DFT results

compound & system & method & remark & result \\
\hline
a-Si$_{30.7}$B$_{8.7}$O$_{33.4}$N$_{27.3}$ & - & r²SCAN+rVV10 & a learned potential made the glass; the cells have voids & mean Born charge (B) 2.02 e; mean Born charge (N) -2.11 e; mean Born charge (O) -1.79 e; mean Born charge (Si) 3.25 e \\
a-Si$_{24}$Al$_{14.1}$O$_{47}$N$_{14.8}$ & - & r²SCAN+rVV10 & a learned potential made the glass & density 2.68 g/cm³ \\
a-Si$_{40.7}$O$_{14.8}$N$_{44.4}$ & - & r²SCAN+rVV10 & a learned potential made the glass; this method failed its lab check; its conductivities tend to be low & Allen-Feldman thermal conductivity (600 K) 1.67 W/(m K) \\
a-As-Si-S-Te (30 at.% Si, 23 at.% S and 12 at.% Te, balance As) & - & r²SCAN+rVV10 & a learned potential made the glass & density 3.487 g/cm³; Young's modulus 27.627 GPa; mean coordination 2.957; mean bond length 2.363 Å; formation energy -0.155 eV/atom \\
a-Se-Sb-Te-Ge (29 at.% Sb, 10 at.% Te and 8 at.% Ge, balance Se) & - & r²SCAN+rVV10 & a learned potential made the glass; its conductivities tend to be high & Cahill-Pohl minimum thermal conductivity at 300 K 0.25 W/(m K); Cahill-Pohl minimum thermal conductivity at high temperature 0.26 W/(m K); longitudinal speed of sound 2.21 km/s; transverse speed of sound 1.20 km/s \\
a-Si$_{2}$N$_{2}$O & $\mathrm{Cl_{O}}$, mean of the individual site values, E$_{F}$ at the valence band top, Δμ = 0 relative to the Cl$_{2}$ and O$_{2}$ molecules & r²SCAN & the same calculation in HSE06 failed its lab check in oxides; a learned potential made the glass & formation energy (charge +1) 3.03 eV; formation energy (charge 0) 5.25 eV; formation energy (charge -1) 7.35 eV \\
a-Zn-Ga-O (cation ratio Zn:Ga = 80:20) & - & r²SCAN+rVV10 & a learned potential made the glass; this method failed its lab check; its conductivities tend to be low & Allen-Feldman thermal conductivity (600 K) 0.839 W/(m K) \\
a-Zr-Ta-Hf-O (cation ratio Zr:Ta:Hf = 48:42:10) & - & r²SCAN+rVV10 & a learned potential made the glass & mean Born charge (Hf) 5.27 e; mean Born charge (O) -2.54 e; mean Born charge (Ta) 6.07 e; mean Born charge (Zr) 5.35 e \\
a-S-Se-Ge (22.1 at.% Se and 21 at.% Ge, balance S) & - & HSE & a learned potential made the glass & computed gap without tail states 2.888 eV \\
Fe-Co-B amorphous alloy (27 at.% Co and 24 at.% B, balance Fe) & - & r²SCAN & a learned potential made the glass; this method failed its lab check & vibrational thermal conductivity at 300 K 0.91 W/(m K) \\
a-Si$_{16.3}$Ta$_{13.7}$Al$_{6.1}$O$_{39.6}$N$_{24.3}$ & - & a learned potential & - & density 4.966 g/cm³; number density 73.318 atoms/nm³; mean coordination of the cations 4.477 \\
a-Si-Al-Y-O (cation ratio Si:Al:Y = 74:18:8) & - & r²SCAN with HSE06's shift & a learned potential made the glass & computed Tauc gap 6.610 eV; refractive index at 633 nm 1.532 \\
a-Si$_{20.6}$B$_{18.3}$O$_{45.8}$N$_{15.3}$ & - & r²SCAN+rVV10 & a learned potential made the glass; the cells have voids & harmonic heat capacity (100 K) 0.261 J/(g K); harmonic heat capacity (150 K) 0.416 J/(g K); harmonic heat capacity (200 K) 0.555 J/(g K); harmonic heat capacity (250 K) 0.676 J/(g K); harmonic heat capacity (300 K) 0.781 J/(g K); harmonic heat capacity (400 K) 0.949 J/(g K) \\
a-Zr$_{26.4}$Hf$_{9.7}$O$_{47.3}$N$_{16.6}$ & - & r²SCAN with HSE06's shift & a learned potential made the glass & computed Tauc gap 3.485 eV; refractive index at 633 nm 2.374 \\
amorphous Sn58Zn23In19 oxide & - & r²SCAN+rVV10 & a learned potential made the glass & mean Born charge (In) 3.37 e; mean Born charge (O) -2.07 e; mean Born charge (Sn) 4.01 e; mean Born charge (Zn) 2.23 e \\
a-Ti-Zn-O (cation ratio Ti:Zn = 90:10) & - & r²SCAN+rVV10 & a learned potential made the glass & density 4.109 g/cm³; Young's modulus 119.817 GPa; mean coordination of the cations 5.628; mean bond length 1.946 Å; formation energy -3.172 eV/atom \\
amorphous La49Hf32Al19 oxide & - & r²SCAN+rVV10 & a learned potential made the glass & density 6.697 g/cm³; Young's modulus 98.669 GPa; mean coordination of the cations 6.115; mean bond length 2.276 Å; formation energy -3.653 eV/atom \\
Fe-P amorphous alloy (21 at.% P, balance Fe) & - & r²SCAN & a learned potential made the glass & density 7.11 g/cm³ \\
a-CaMgSi$_{2}$O$_{6}$ & $\mathrm{Fe_{Mg}}$ & HSE & this method missed its lab check; a learned potential made the glass; HSE06 spreads holes too much in silica; only 2 of 6 sites gave a value & standard deviation over sites of the vertical level above valence band (charge +2 to +1) 0.19 eV; standard deviation over sites of the vertical level above valence band (charge 0 to -1) 0.07 eV \\
a-GeAs$_{4}$Te$_{5}$ & - & r²SCAN+rVV10 & a learned potential made the glass; this method failed its lab check; its conductivities tend to be low & Allen-Feldman thermal conductivity (100 K) 0.123 W/(m K); Allen-Feldman thermal conductivity (150 K) 0.128 W/(m K); Allen-Feldman thermal conductivity (200 K) 0.130 W/(m K); Allen-Feldman thermal conductivity (250 K) 0.131 W/(m K); Allen-Feldman thermal conductivity (400 K) 0.132 W/(m K); Allen-Feldman thermal conductivity (500 K) 0.132 W/(m K) \\
a-Sc$_{2}$O$_{3}$ & - & r²SCAN+rVV10 & a learned potential made the glass & electronic dielectric constant 4.31; static dielectric constant 20.2 \\
a-Sn-Zn-Al-Ga-O (cation ratio Sn:Zn:Al:Ga = 40:29:18:13) & - & r²SCAN+rVV10 & a learned potential made the glass; this method failed its lab check; its conductivities tend to be low & Allen-Feldman thermal conductivity (600 K) 0.935 W/(m K) \\
a-(Ti$_{0.49}$Ge$_{0.39}$Si$_{0.12}$)O$_{2}$ & - & r²SCAN+rVV10 & a learned potential made the glass & density 3.526 g/cm³; Young's modulus 66.013 GPa; mean coordination of the cations 4.520; mean bond length 1.801 Å; formation energy -2.607 eV/atom \\
a-Si$_{29.3}$Ba$_{13.2}$O$_{28.7}$N$_{28.7}$ & - & r²SCAN+rVV10 & a learned potential made the glass & harmonic heat capacity (500 K) 0.584 J/(g K); harmonic heat capacity (600 K) 0.617 J/(g K) \\